Q: What does B3LYP-D4/C-PCM with no outer waters give for [Cu(CN)(H2O)4]+ in water (square pyramidal, doublet, ligand bound by 1 C; ligand, in any protonation state: cyanide)?
A: The Cu–C bond distance to the ligand is 1.961 angstrom, the shortest Cu–OH2 bond length is 2.037 angstrom and the longest Cu–OH2 bond length is 2.263 angstrom.